First-principles data

r²SCAN+D3(BJ)-ATM predicts that CCl₂F₂ in Fdd2 (at 6 GPa) has a cell volume per atom of 14.9 Å^3/atom.
HSE06 gives ZrOsGe in P-62m a D(E) averaged from about 0.2 eV below to about 0.2 eV above EF of 0.378 states/eV per atom.
r²SCAN+D3(BJ) predicts that BeZnSe₂ in P-4m2 (remark: doubtful: it includes the strain energy of another functional's geometry) has an E − E(Pmn21) of 6.36 meV atom⁻¹.
r2SCAN gives Cs2AuCl in Cmcm a ρ of 4.908 g cm⁻³, an avg. NN distance rNN of 3.332 angstrom, an a-axis lattice constant of 5.007 angstrom, a lattice constant b of 27.16 angstrom, a lattice parameter c of 4.958 angstrom and an avg. NN distance at the Au site (2 neighbors) of 3.021 angstrom.
HSE06 gives NaTlCaS₂ in C2/m a calculated Eg of 2.65 eV.
PET-OMat-S (machine-learned potential) predicts that AgIr₇ in P4/mmm (under biaxial strain of -1.5% in the (110) plane) has a strain-induced change in total energy of 9.861 meV atom⁻¹ and an average in-plane normal stress (+ tensile, − compressive) of -7.333 GPa.
r2SCAN gives In₂STeSe in Cc (remark: doubtful) a direction-averaged hole mass mh (harmonic mean) of 0.536 m_0.
r²SCAN+rVV10 predicts that LaSi₃Ge₂ in Imm2 has a D(E) averaged from about 0.4 eV below to about 0.4 eV above EF of 0.414 states/eV per atom.
HSE06 gives antiperovskite La₃AlC a lowest optical phonon frequency at Γ (imaginary shown as negative) of -303.3 cm^-1.
PBEsol predicts that Ti₃W₅ in Im-3m (remark: without LO-TO splitting) has a highest phonon wavenumber at q = 0 (without LO–TO splitting) of 288 cm^-1.
PBEsol gives AgNaCdSiS₄ in I-4 an electron effective mass m* of 0.24 m_0.
r²SCAN+D3(BJ)-ATM predicts that FrGaO₂ in I-42d (under biaxial strain of -3.6% in the (001) plane) has a strain-induced change in total energy of 13.54 meV atom⁻¹ and an average in-plane normal stress (+ tensile, − compressive) of -3.211 GPa.
r²SCAN+SOC predicts that Ti3IrAgIn3 in P-6 has a heat of formation of -0.38 eV per atom.
HSE06 gives LaLuZrGa₂ in I-4m2 (at 2 GPa) a D(E) averaged from about 0.2 eV below to about 0.2 eV above EF of 0.828 states/eV per atom.
PET-MAD-S 1.6 (machine-learned potential) gives CsYO₂ in R-3m a cell volume per atom of 18.6 Å^3/atom.
Stillinger-Weber (force field) predicts that CdZnHg₂STe₃ in Amm2 has a cell volume per atom of 30.0 Å^3/atom.